DFT results

- low-cristobalite SiO₂ (101) facet carrying trimethylsilyloxy groups at 2.4/nm² and OH at 2.4/nm², O atom (in OH; bonded to H, and to Si of the surface; donating an H bond to O) of reacted H2O2 (split into CH4O (with CH3 from the slab, with no bond to the surface) and OH (on Si)), coverage = 0.61/nm2: r2SCAN+rVV10 (remark: one of several forms of this termination; other products may be lower) O–H bond length 0.98 angstrom, O–Si(surf) bond length 1.62 angstrom, H···O distance as donor D in D–H···O 1.75 angstrom, perpendicular height above the outermost heavy atom of the adsorbate-free substrate -0.6 angstrom